First-principles data

| Formula | Symmetry | Method | Remark | Maximum local moment m_max [μB] | Saturation magnetisation μ_0M_s [T] | Magnitude of the spin polarisation of the Fermi-level density of states [%] | Energy by which FM order is favored over the best competing order [meV per magnetic atom] |
|---|---|---|---|---|---|---|---|
| TaFe3 | P4/mmm | DFT-r2SCAN | the magnetic order is undecided | 2.87 | 1.31 | 4 | 0.0 |